Computed values

We ran PBE0-D3(BJ)//ωB97X-D3(BJ) on the reaction W(CO)5(PH3)(g) + e⁻ → W(CO)5⁻(g) + PH3⁺(g) + e⁻ (remark: not checked against measurements) and found that its thermochemical threshold at 0 K is 9.20 eV.
We ran RPBE on rescaled rev-vdW-DF2 geometries on the C54-TiSi2(111) slab with one B atom substituted at the Ti site 1.0 Å below its Si-terminated surface (indexed with a < b < c, B off-site after relaxation) (remark: the same calculation in rev-vdW-DF2 missed its lab check on pure metals; the clean surface is partly reconstructed; a host atom moved far off its site) and found that its substitutional incorporation energy (B source: gaseous BH3 minus 3/2 H2, Ti sink: crystalline Ti) is 2.08 eV.
We ran unimolecular rate theory on r2SCAN-D4//PBE0-D3(BJ) on gaseous Al(C2H5)2Cp (10 Pa partial pressure, N2 buffer gas at 100 Pa) (remark: the same calculation in ωB97M-V missed its lab check on main-group rates) and found that its lg(k/s⁻¹) at 100 °C, total for one-step unimolecular decomposition is -7.6, its lg(k/s⁻¹) at 200 °C, total for one-step unimolecular decomposition is -3.2, its lg(k/s⁻¹) at 300 °C, total for one-step unimolecular decomposition is -0.4, its lg(k/s⁻¹) at 400 °C, total for one-step unimolecular decomposition is 1.6 and its temperature giving a total first-order rate constant of 0.01 s⁻¹ for one-step unimolecular decomposition is 240 °C.
We ran detailed balance with unit sticking on rev-vdW-DF2 on BCl3 adsorbed on the Rh (211) facet (remark: this method missed its lab check on binding energies) and found that its log10(k_des/s⁻¹) at 200 °C is -2.2, its log10(k_des/s⁻¹) at 300 °C is 1.0 and its log10(k_des/s⁻¹) at 400 °C is 3.2.
When the electron-induced dipolar dissociation of gaseous CF2Cl into Cl⁻ and CF2⁺ is calculated with CCSD(T)//ωB97X-D3(BJ) (remark: not checked against measurements), the thermochemical threshold at 0 K is 9.86 eV.
We ran RPBE//rev-vdW-DF2 on SiCl3I adsorbed on Si-terminated HfSi(210) (axes b < c < a) (remark: the same calculation in rev-vdW-DF2 missed its lab check; an adsorbate has partly split) and found that its E_ads (negative if bound) is -0.78 eV and its E_form using HCl, SiH4, HI and H2 gases as references is -3.39 eV.
When the reaction CH3NH* → CH2NH* + H* on Si-terminated NbSi2(10-12) is calculated with rev-vdW-DF2, the breaking C-H bond distance at the TS is 1.63 Å, the modulus of the imaginary harmonic frequency of the transition structure on a rigid slab is 851 cm^-1, the net Bader charge of the adsorbate at the transition state is -0.96 e and the ΔZPE‡ (forward) is -0.18 eV.
We ran ωB97X-D3(BJ) on gaseous WClBr3⁺ (doublet, cation of: tribromochlorotungsten) and found that its W Hirshfeld charge is 0.53 e, its Cl Hirshfeld charge is 0.07 e, its Hirshfeld partial charge on each bromine atom is 0.14 e, its Hirshfeld spin density on W is 0.72, its Hirshfeld spin density on Cl is 0.06 and its Hirshfeld atomic spin population of each Br is 0.06.
We ran r2SCAN with HSE06 band edges on a substitutional erbium impurity at the zinc site in wurtzite ZnO in P63mc, No. 186 (Δμ_Er = 0 eV, Δμ_Zn = 0 eV, relative to the elemental phases) (remark: the guest's 4f shell is frozen; not checked against measurements) and found that its formation energy (charge +1, Fermi level at VBM) is -6.18 eV and its ΔH_f (E_F = E_VBM + E_g/2) is -4.91 eV.
When an In atom (bonded to 6 O; 2.97 Å from the defect) at an O vacancy holding one H (charge +1; as H on metal; the missing O was bonded to 3 In; nearest metals In at 2.1 Å, In at 2.3 Å, In at 2.5 Å, In at 3.1 Å and In at 3.2 Å) in amorphous In-Zn-O with In:Zn = 5:1 is calculated with r2SCAN (remark: not checked against measurements; a learned potential made the glass; without the cell's charged background, about 0.2 eV higher per unit of positive charge; with the core hole its sign may differ), the initial-state In 1s core-level binding energy shift relative to the In average in the defect-free film is 0.43 eV and the In 1s binding energy shift in the initial-state approximation, relative to the same atom without the defect is 0.04 eV.
When Br-substituted m-HfO2(-111), initially bare, with 6.9 O per nm² removed and 2 Br added for each (in-plane supercell area: 1.31 nm2) is calculated with r2SCAN+rVV10 (remark: a rebuilt layer, which a real surface needn't reach), the VBM position of the slab on the absolute vacuum scale is -7.53 eV and the vacuum-aligned CBM energy of the slab is -4.55 eV.
When the surface reaction SiHOCH(CH2N(CH3)2)(CH3)(ads) → SiOCH(CH2N(CH3)2)(CH3)(ads) + H(ads) on NiSi(111) (Ni/Si termination) is calculated with optB88-vdW//rev-vdW-DF2 (remark: the same calculation in rev-vdW-DF2 missed its lab check; the surface itself rearranges; the saddle has no imaginary mode on a rigid slab), the reaction barrier measured from the adsorbed reactant is 0.21 eV.
When the gas-phase reaction In(OMe)3 + NH3 → In(NH2)(OMe)2 + MeOH is calculated with PBE0-D3(BJ) (remark: not checked against measurements), the molar enthalpy of reaction, Δ_rH_m, at 298 K is 7.1 kJ/mol and the entropy change of the reaction at 298 K and 1 bar is 19 J/(mol K).
When the reactant complex of the gas-phase ligand exchange AlF3 + Zn(C2H5)2 → Al(C2H5)F2 + Zn(C2H5)F (singlet) is calculated with PBE0-D3(BJ)//ωB97X-D3(BJ) (remark: not checked against measurements), the H − H(separated reactants) at 298 K is -53.6 kJ/mol.
We ran PBEsol on a substitutional tin impurity at the silicon site in α-MoSi2 (remark: not checked against measurements) and found that its algebraically smallest eigenvalue of P_ij, the elastic dipole tensor (positive if the crystal expands) is 11.3 eV, its middle principal value of the elastic dipole tensor P_ij (positive = expands the crystal) is 11.3 eV and its largest principal value of the elastic dipole tensor (positive for lattice expansion) is 14.7 eV.
We ran r2SCAN on an O atom (bonded to 1 In, 1 Ga and 2 Zn; 2.99 Å from the defect) at an O vacancy holding two H (charge 0; as two H on metals; the missing O was bonded to 1 Ga and 2 Zn; nearest metals Zn at 1.8 Å, Zn at 1.9 Å, Ga at 2.4 Å, Zn at 3.3 Å and Ga at 3.3 Å) in a-InGaZnO (In:Ga:Zn = 1:1:4) (remark: not checked against measurements; a learned potential made the glass; with the core hole its sign may differ) and found that its initial-state O 1s core-level binding energy shift relative to the O average in the defect-free film is -0.29 eV and its O 1s binding energy shift in the initial-state approximation, relative to the same atom without the defect is 0.04 eV.